Computed values

We ran RPBE on rescaled r²SCAN geometries on an isolated 2.88 nm thick (001) slab of tetragonal Al3Hf (I4/mmm) (D0₂₂ structure, 13 atomic layers, Al-terminated on both faces, 300 K, current along [110]) (remark: not checked against measurements) and found that its ballistic electrical conductance per unit width with a rigid -0.2 eV shift of the Fermi level is 14.5 G₀/nm, its ballistic electrical conductance per unit width with a rigid -0.1 eV shift of the Fermi level is 14.9 G₀/nm, its ballistic electrical conductance per unit width with a rigid +0.1 eV shift of the Fermi level is 14.4 G₀/nm and its ballistic electrical conductance per unit width with a rigid +0.2 eV shift of the Fermi level is 14.6 G₀/nm. We ran RPBE on rescaled r²SCAN geometries on a free-standing 0.51 nm thick (10-10) film of Ti (P63/mmc) (4 atomic layers, both faces Ti-terminated and cut 0.85 Å above the next layer, 300 K, current along [1-210]) (remark: not checked against measurements; a lower magnetic state may have been missed; functionals differ widely on its moments) and found that its Sharvin conductance per unit width is 7.14 G₀/nm, its ballistic Landauer conductance per cross-sectional area G/A is 1.08 ×10¹⁵ S/m², its ballistic conductance per unit area relative to bulk is 1.74, its conductivity relative to bulk at the same constant relaxation time is 1.51 and its relative contribution of the majority spin channel to the total ballistic conductance is 63 %. When an isolated 1.13 nm thick (110) slab of cubic CoSi2 (Fm-3m) (6 atomic layers thick, top surface covered by an ordered nitrogen overlayer at 5 atoms nm⁻², T = 300 K, current ∥ [1-10]) is calculated with DFT (r2SCAN) (remark: not checked against measurements; the adsorbed layer is unstable against desorbing as molecules), the Sharvin conductance per unit width is 6.96 G₀/nm, the ballistic Landauer conductance per cross-sectional area G/A is 0.478 ×10¹⁵ S/m², the ballistic conductance per unit area relative to bulk is 0.599, the conductivity relative to bulk at the same constant relaxation time is 0.366 and the ballistic conductance ratio G/G_clean (same crystallographic direction) is 0.744. When an isolated 0.49 nm thick (100) slab of cubic PtAl2 (Fm-3m) (conduction along [001] at 300 K, 3 layers of atoms, each face ending in aluminum) is calculated with PBEsol on rescaled r²SCAN geometries (remark: not checked against measurements), the Sharvin conductance per unit width is 4.86 G₀/nm, the ballistic Landauer conductance per cross-sectional area G/A is 0.766 ×10¹⁵ S/m², the ballistic conductance per unit area relative to bulk is 0.831 and the conductivity relative to bulk at the same constant relaxation time is 0.777. When an isolated 2.2 nm thick (111) slab of cubic Ni (Fm-3m) (11 atomic layers thick, [10-1] transport direction, T = 300 K) is calculated with r²SCAN on rescaled PBEsol geometries (remark: not checked against measurements), the Sharvin conductance per unit width is 43.4 G₀/nm, the ballistic Landauer conductance per cross-sectional area G/A is 1.52 ×10¹⁵ S/m², the ballistic conductance per unit area relative to bulk is 0.896, the conductivity relative to bulk at the same constant relaxation time is 0.894 and the relative contribution of the majority spin channel to the total ballistic conductance is 37 %. When an isolated 1.82 nm thick (111) slab of cubic Nb (Im-3m) (19 atomic layers thick, [10-1] transport direction, T = 300 K) is calculated with RPBE on rescaled r²SCAN geometries (remark: not checked against measurements; functionals differ widely on its moments), the ballistic electrical conductance per unit width with a rigid -0.2 eV shift of the Fermi level is 20.3 G₀/nm, the ballistic electrical conductance per unit width with a rigid -0.1 eV shift of the Fermi level is 16.9 G₀/nm, the ballistic electrical conductance per unit width with a rigid +0.1 eV shift of the Fermi level is 14.0 G₀/nm and the ballistic electrical conductance per unit width with a rigid +0.2 eV shift of the Fermi level is 13.3 G₀/nm. When an isolated 0.71 nm thick (111) slab of cubic Ag (Fm-3m) (3 atomic layers thick, top surface covered by an ordered nitrogen overlayer at 6.9 atoms nm⁻², T = 300 K, current ∥ [10-1]) is calculated with PBEsol on rescaled r²SCAN geometries (remark: not checked against measurements), the ballistic electrical conductance per unit width with a rigid -0.2 eV shift of the Fermi level is 4.12 G₀/nm, the ballistic electrical conductance per unit width with a rigid -0.1 eV shift of the Fermi level is 4.56 G₀/nm, the ballistic electrical conductance per unit width with a rigid +0.1 eV shift of the Fermi level is 3.60 G₀/nm and the ballistic electrical conductance per unit width with a rigid +0.2 eV shift of the Fermi level is 3.41 G₀/nm. We ran DFT (r2SCAN) on an isolated 0.78 nm thick (10-10) slab of hexagonal TaSi2 (P6_222) (11 atomic layers, symmetric Si termination, as-cut d12 = 0.66 Å to the subsurface Si layer, T = 300 K, I ∥ [0001]) (remark: not checked against measurements) and found that its Sharvin conductance per unit width is 3.20 G₀/nm, its ballistic Landauer conductance per cross-sectional area G/A is 0.317 ×10¹⁵ S/m², its ballistic conductance per unit area relative to bulk is 0.949 and its conductivity relative to bulk at the same constant relaxation time is 0.483. When a free-standing 1.8 nm thick (100) film of HfN (Fm-3m) (8 atomic layers, 300 K, current along [001]) is calculated with DFT (r2SCAN) (remark: not checked against measurements), the ballistic electrical conductance per unit width with a rigid -0.2 eV shift of the Fermi level is 20.9 G₀/nm, the ballistic electrical conductance per unit width with a rigid -0.1 eV shift of the Fermi level is 20.9 G₀/nm, the ballistic electrical conductance per unit width with a rigid +0.1 eV shift of the Fermi level is 20.8 G₀/nm and the ballistic electrical conductance per unit width with a rigid +0.2 eV shift of the Fermi level is 21.3 G₀/nm. When a free-standing 5.06 nm thick (110) film of NiAl (Pm-3m) (25 atomic layers, 300 K, current along [001]) is calculated with PBEsol on rescaled r²SCAN geometries (remark: not checked against measurements), the Sharvin conductance per unit width is 60.2 G₀/nm, the ballistic Landauer conductance per cross-sectional area G/A is 0.921 ×10¹⁵ S/m², the ballistic conductance per unit area relative to bulk is 0.926 and the conductivity relative to bulk at the same constant relaxation time is 0.820. When an isolated 1.04 nm thick (0001) slab of trigonal Pt2Al3 (P-3m1) (10 atomic planes, Al termination top and bottom, bulk-truncated d12(Al–Pt) = 0.97 Å, 300 K, I ∥ [11-20]) is calculated with DFT (r2SCAN) (remark: not checked against measurements), the ballistic electrical conductance per unit width with a rigid -0.2 eV shift of the Fermi level is 6.91 G₀/nm, the ballistic electrical conductance per unit width with a rigid -0.1 eV shift of the Fermi level is 6.62 G₀/nm, the ballistic electrical conductance per unit width with a rigid +0.1 eV shift of the Fermi level is 5.62 G₀/nm and the ballistic electrical conductance per unit width with a rigid +0.2 eV shift of the Fermi level is 5.31 G₀/nm. We ran PBEsol on rescaled r²SCAN geometries on an isolated 0.68 nm thick (112) slab of tetragonal NbAs (I4_1md) (asymmetric slab of 6 atomic layers, ordered O adlayer of 3.2 atoms/nm² on the Nb-terminated top surface, T = 300 K, transport along [11-1]) (remark: not checked against measurements; functionals differ widely on its moments) and found that its ballistic electrical conductance per unit width with a rigid -0.2 eV shift of the Fermi level is 1.27 G₀/nm, its ballistic electrical conductance per unit width with a rigid -0.1 eV shift of the Fermi level is 2.43 G₀/nm, its ballistic electrical conductance per unit width with a rigid +0.1 eV shift of the Fermi level is 2.13 G₀/nm and its ballistic electrical conductance per unit width with a rigid +0.2 eV shift of the Fermi level is 2.12 G₀/nm. When an isolated 1.14 nm thick (001) slab of tetragonal TaP (I4_1md) (asymmetric slab of 8 atomic layers, ordered F adlayer (9 atoms/nm²) on the Ta-terminated top surface, 300 K, transport along the lower-conductivity in-plane <100> direction) is calculated with PBEsol on rescaled r²SCAN geometries (remark: not checked against measurements), the ballistic electrical conductance per unit width with a rigid -0.2 eV shift of the Fermi level is 5.04 G₀/nm, the ballistic electrical conductance per unit width with a rigid -0.1 eV shift of the Fermi level is 4.40 G₀/nm, the ballistic electrical conductance per unit width with a rigid +0.1 eV shift of the Fermi level is 2.80 G₀/nm and the ballistic electrical conductance per unit width with a rigid +0.2 eV shift of the Fermi level is 1.87 G₀/nm. When an isolated 1.28 nm thick (100) slab of orthorhombic NiSi (Pnma) (20 atomic planes, both sides ending in Si 0.87 Å above the adjacent Ni plane as cut, ordered O overlayer adsorbed on the upper side at 5.4 atoms nm⁻², current in the [010] direction at 300 K) is calculated with RPBE on rescaled r²SCAN geometries (remark: not checked against measurements), the Sharvin conductance per unit width is 7.96 G₀/nm, the ballistic Landauer conductance per cross-sectional area G/A is 0.475 ×10¹⁵ S/m², the ballistic conductance per unit area relative to bulk is 0.843, the conductivity relative to bulk at the same constant relaxation time is 0.567 and the ballistic conductance ratio G/G_clean (same crystallographic direction) is 0.919. When a free-standing 0.46 nm thick (100) film of Nb3Al (Pm-3n) (3 atomic layers, both faces Al/Nb-terminated, 300 K, current along the more conductive in-plane <100> axis) is calculated with DFT (r2SCAN) (remark: not checked against measurements; magnetic here, unlike the bulk, perhaps spuriously; functionals differ widely on its moments), the ballistic electrical conductance per unit width with a rigid -0.2 eV shift of the Fermi level is 3.01 G₀/nm, the ballistic electrical conductance per unit width with a rigid -0.1 eV shift of the Fermi level is 3.14 G₀/nm, the ballistic electrical conductance per unit width with a rigid +0.1 eV shift of the Fermi level is 3.74 G₀/nm and the ballistic electrical conductance per unit width with a rigid +0.2 eV shift of the Fermi level is 3.95 G₀/nm. When a free-standing 0.77 nm thick (0001) film of Al3Ir (P63/mmc) (6 atomic layers, both faces Al-terminated and cut 1.32 Å above the next Al/Ir layer, 300 K, current along [11-20]) is calculated with PBEsol on rescaled r²SCAN geometries (remark: not checked against measurements), the ballistic electrical conductance per unit width with a rigid -0.2 eV shift of the Fermi level is 5.02 G₀/nm, the ballistic electrical conductance per unit width with a rigid -0.1 eV shift of the Fermi level is 5.79 G₀/nm, the ballistic electrical conductance per unit width with a rigid +0.1 eV shift of the Fermi level is 5.09 G₀/nm and the ballistic electrical conductance per unit width with a rigid +0.2 eV shift of the Fermi level is 4.84 G₀/nm. We ran PBEsol on rescaled r²SCAN geometries on an isolated 0.42 nm thick (110) slab of cubic OsSi (Pm-3m) (2 atomic layers thick, [001] transport direction, T = 300 K) (remark: not checked against measurements) and found that its Sharvin conductance per unit width is 5.49 G₀/nm, its ballistic Landauer conductance per cross-sectional area G/A is 1.02 ×10¹⁵ S/m², its ballistic conductance per unit area relative to bulk is 2.30 and its conductivity relative to bulk at the same constant relaxation time is 0.895. When an isolated 1.19 nm thick (101) slab of tetragonal MoSi2 (I4/mmm) (12 atomic planes, both sides ending in Si 0.99 Å above the adjacent Mo plane as cut, ordered N overlayer adsorbed on the upper side at 7.4 atoms nm⁻², current in the [010] direction at 300 K) is calculated with DFT (r2SCAN) (remark: not checked against measurements; partly reconstructed from the ideal cut), the Sharvin conductance per unit width is 5.09 G₀/nm, the ballistic Landauer conductance per cross-sectional area G/A is 0.333 ×10¹⁵ S/m², the ballistic conductance per unit area relative to bulk is 3.07, the conductivity relative to bulk at the same constant relaxation time is 1.52 and the ballistic conductance ratio G/G_clean (same crystallographic direction) is 0.682. When a free-standing 0.55 nm thick (001) film of HfSi2 (Cmcm) (3 atomic layers, 300 K, current along [1-10]) is calculated with PBEsol on rescaled r²SCAN geometries (remark: not checked against measurements), the Sharvin conductance per unit width is 4.14 G₀/nm, the ballistic Landauer conductance per cross-sectional area G/A is 0.591 ×10¹⁵ S/m², the ballistic conductance per unit area relative to bulk is 2.29 and the conductivity relative to bulk at the same constant relaxation time is 2.87. When a free-standing 3.92 nm thick (0001) film of Ta2N (P-3m1) (24 atomic layers, both faces Ta-terminated and cut 1.26 Å above the next N layer, 300 K, current along [11-20]) is calculated with RPBE on rescaled r²SCAN geometries (remark: not checked against measurements), the ballistic electrical conductance per unit width with a rigid -0.2 eV shift of the Fermi level is 29.8 G₀/nm, the ballistic electrical conductance per unit width with a rigid -0.1 eV shift of the Fermi level is 25.5 G₀/nm, the ballistic electrical conductance per unit width with a rigid +0.1 eV shift of the Fermi level is 29.2 G₀/nm and the ballistic electrical conductance per unit width with a rigid +0.2 eV shift of the Fermi level is 29.8 G₀/nm. When a free-standing 1.43 nm thick (001) film of Ru2Al3 (I4/mmm) (10 atomic layers, both faces Al-terminated and cut 1.26 Å above the next Ru layer, 300 K, current along [110]) is calculated with RPBE on rescaled r²SCAN geometries (remark: not checked against measurements), the Sharvin conductance per unit width is 8.85 G₀/nm, the ballistic Landauer conductance per cross-sectional area G/A is 0.474 ×10¹⁵ S/m², the ballistic conductance per unit area relative to bulk is 0.946 and the conductivity relative to bulk at the same constant relaxation time is 1.11. We ran RPBE on rescaled r²SCAN geometries on an isolated 5 nm thick (111) slab of cubic Au (Fm-3m) (21 atomic layers thick, [1-21] transport direction, T = 300 K) (remark: not checked against measurements) and found that its Sharvin conductance per unit width is 52.5 G₀/nm, its ballistic Landauer conductance per cross-sectional area G/A is 0.799 ×10¹⁵ S/m², its ballistic conductance per unit area relative to bulk is 0.956 and its conductivity relative to bulk at the same constant relaxation time is 0.948. We ran DFT (r2SCAN) on an isolated 1.84 nm thick (001) slab of orthorhombic PdSi (Pnma) (24 atomic planes, Si termination top and bottom, bulk-truncated d12(Si–Pd) = 0.73 Å, 300 K, I ∥ [100]) (remark: not checked against measurements) and found that its Sharvin conductance per unit width is 10.3 G₀/nm, its ballistic Landauer conductance per cross-sectional area G/A is 0.433 ×10¹⁵ S/m², its ballistic conductance per unit area relative to bulk is 0.715 and its conductivity relative to bulk at the same constant relaxation time is 0.569. When an isolated 1.79 nm thick (100) slab of cubic TaC (Fm-3m) (8 atomic layers thick, [001] transport direction, T = 300 K) is calculated with RPBE on rescaled r²SCAN geometries (remark: not checked against measurements), the ballistic electrical conductance per unit width with a rigid -0.2 eV shift of the Fermi level is 20.1 G₀/nm, the ballistic electrical conductance per unit width with a rigid -0.1 eV shift of the Fermi level is 20.8 G₀/nm, the ballistic electrical conductance per unit width with a rigid +0.1 eV shift of the Fermi level is 22.5 G₀/nm and the ballistic electrical conductance per unit width with a rigid +0.2 eV shift of the Fermi level is 23.2 G₀/nm. We ran PBEsol + non-self-consistent spin-orbit coupling on rescaled r²SCAN geometries on a free-standing 0.75 nm thick (101) film of W2N (I41/amd) (12 atomic layers, both faces W-terminated and cut 0.94 Å above the next N/W layer, 300 K, current along [1-1-1]) (remark: not checked against measurements; functionals differ widely on its moments) and found that its ballistic electrical conductance per unit width with a rigid -0.2 eV shift of the Fermi level is 3.83 G₀/nm, its ballistic electrical conductance per unit width with a rigid -0.1 eV shift of the Fermi level is 3.75 G₀/nm, its ballistic electrical conductance per unit width with a rigid +0.1 eV shift of the Fermi level is 4.31 G₀/nm and its ballistic electrical conductance per unit width with a rigid +0.2 eV shift of the Fermi level is 2.74 G₀/nm. We ran PBEsol + non-self-consistent spin-orbit coupling on rescaled r²SCAN geometries on an isolated 5.08 nm thick (110) slab of cubic IrAl (Pm-3m) (24 atomic layers thick, [1-10] transport direction, T = 300 K) (remark: not checked against measurements) and found that its Sharvin conductance per unit width is 16.6 G₀/nm, its ballistic Landauer conductance per cross-sectional area G/A is 0.253 ×10¹⁵ S/m², its ballistic conductance per unit area relative to bulk is 0.825 and its conductivity relative to bulk at the same constant relaxation time is 0.655. We ran PBEsol + non-self-consistent spin-orbit coupling on rescaled r²SCAN geometries on an isolated 0.46 nm thick (111) slab of cubic Mo (Im-3m) (5 atomic layers thick, [1-21] transport direction, T = 300 K) (remark: not checked against measurements; very sensitive to the Fermi level) and found that its ballistic electrical conductance per unit width with a rigid +0.1 eV shift of the Fermi level is 1.03 G₀/nm. When an isolated 1.13 nm thick (111) slab of cubic Pt (Fm-3m) (5 atomic layers thick, top surface covered by an ordered hydrogen overlayer at 7.5 atoms nm⁻², T = 300 K, current ∥ [1-21]) is calculated with RPBE on rescaled PBEsol geometries (remark: not checked against measurements), the ballistic electrical conductance per unit width with a rigid -0.2 eV shift of the Fermi level is 23.8 G₀/nm, the ballistic electrical conductance per unit width with a rigid -0.1 eV shift of the Fermi level is 25.6 G₀/nm, the ballistic electrical conductance per unit width with a rigid +0.1 eV shift of the Fermi level is 19.2 G₀/nm and the ballistic electrical conductance per unit width with a rigid +0.2 eV shift of the Fermi level is 17.1 G₀/nm. When an isolated 0.78 nm thick (110) slab of cubic TaN (Fm-3m) (5 atomic layers thick, [001] transport direction, T = 300 K) is calculated with RPBE on rescaled r²SCAN geometries (remark: not checked against measurements), the ballistic electrical conductance per unit width with a rigid -0.2 eV shift of the Fermi level is 9.15 G₀/nm, the ballistic electrical conductance per unit width with a rigid -0.1 eV shift of the Fermi level is 8.47 G₀/nm, the ballistic electrical conductance per unit width with a rigid +0.1 eV shift of the Fermi level is 7.58 G₀/nm and the ballistic electrical conductance per unit width with a rigid +0.2 eV shift of the Fermi level is 7.52 G₀/nm. When a free-standing 1.04 nm thick (111) film of AuAl2 (Fm-3m) (9 atomic layers, both faces Al-terminated and cut 0.87 Å above the next Au layer, 300 K, current along [1-21]) is calculated with PBEsol on rescaled r²SCAN geometries (remark: not checked against measurements), the Sharvin conductance per unit width is 9.57 G₀/nm, the ballistic Landauer conductance per cross-sectional area G/A is 0.714 ×10¹⁵ S/m², the ballistic conductance per unit area relative to bulk is 0.956 and the conductivity relative to bulk at the same constant relaxation time is 0.654.